{"compound": "AlCu3La4", "space_group": "Pmm2", "method": "DFT (r2SCAN)", "magnetization M [Bohr magnetons per atom]": 0.00}
{"compound": "SnZn2Ca3", "space_group": "Cmmm", "method": "DFT (r2SCAN)", "Bader volume averaged over Ca sites [Å^3]": 15.3, "Bader volume averaged over Zn sites [Å^3]": 33.2, "Bader volume averaged over Sn sites [Å^3]": 42.1}
{"compound": "CrInCdS4", "space_group": "Imma", "method": "DFT (r2SCAN)", "ΔEf [eV atom⁻¹]": -0.89}
{"compound": "PdNiF2", "space_group": "R-3m", "method": "hybrid DFT (HSE06)", "calculated band gap [eV]": 0.00}
{"compound": "Ir2CrTa", "space_group": "P4/mmm", "method": "DFT (r2SCAN)", "mean combined spin moment of each Cr atom and the polarization it induces [μ_B]": 2.96}
{"compound": "Al3VTi4", "space_group": "Pmma", "method": "DFT (r2SCAN)", "largest sphere-integrated spin magnetic moment [μ_B]": 2.02, "energy of the most stable non-altermagnetic spin configuration with respect to the most stable altermagnetic one [meV per magnetic atom]": -230}
{"compound": "MgCuBaF7", "space_group": "P2_1/c", "method": "DFT (r2SCAN)", "C44 [GPa]": 37.1, "C55 [GPa]": 37.6, "C66 [GPa]": 42.5, "C15 [GPa]": 9.4, "C25 [GPa]": -5.5, "C35 [GPa]": 6.1}
{"compound": "Ca3Fe3N5", "space_group": "P-1", "method": "DFT (r2SCAN)", "valence-band separation Ev1 − Ev2 within the VBM spin channel [eV]": 0.00}
{"compound": "Ru4TiSc3", "space_group": "R-3m", "method": "DFT (r2SCAN)", "ΔEf [eV atom⁻¹]": -0.63}
{"compound": "CoN4H10S2O8", "space_group": "P-1", "method": "r²SCAN+U+rVV10", "C45 [GPa]": 1.8, "C46 [GPa]": 4.2, "C56 [GPa]": 3.3}
{"compound": "ZnTa4Si", "space_group": "I422", "method": "DFT (r2SCAN)", "electronic density of states at the Fermi level N(EF) [per eV per atom]": 0.52}
{"compound": "Y4PS3", "space_group": "Cmmm", "method": "DFT (r2SCAN)", "partial DOS of Y 4d states at EF per eV and Y atom": 0.66, "partial DOS of P 3p states at EF per eV and P atom": 0.071, "partial DOS of S 3p states at EF per eV and S atom": 0.074}
{"compound": "Cr2CuO4H", "space_group": "P-6m2", "method": "r²SCAN+U", "valence-band separation Ev1 − Ev2 within the VBM spin channel [eV]": 0.00}
{"compound": "AcHBrCl", "space_group": "R3m", "method": "r²SCAN+rVV10", "electron DOS mass mde [m₀]": 0.83, "NC (300 K) [cm⁻³]": 1.9e+19, "energy separation between the two lowest conduction bands [eV]": 0.46, "mh [m₀]": 3.0, "density-of-states mass md* for holes [m₀]": 9.9, "effective valence band density of states (300 K) [cm⁻³]": 7.8e+20}
{"compound": "Y10Ge3As3", "space_group": "P-62m", "method": "DFT (r2SCAN)", "number of electrons outside the atoms per formula unit": 0.80}
{"compound": "AuNiFe2N", "space_group": "P4/mmm", "method": "DFT (r2SCAN)", "Im ε_inter at ħω = 0.5 eV": 47, "Im ε_inter at ħω = 0.75 eV": 41, "Im ε_inter at ħω = 1 eV": 33, "Im ε_inter at ħω = 1.25 eV": 24, "Im ε_inter at ħω = 1.5 eV": 21, "Im ε_inter at ħω = 2 eV": 20}